First-principles data

When NiSi (Pmmn, No. 59) is calculated with r²SCAN+rVV10, the mean density of states in a window of roughly ±0.2 eV centred on EF is 0.268 states/eV per atom and the Fermi velocity averaged over the Fermi surface is 5.945 10⁵ m/s. We ran LDA on NiRu2Si6 (Immm, No. 71) and found that its mean density of states in a window of roughly ±0.2 eV centred on EF is 0.357 states/eV per atom.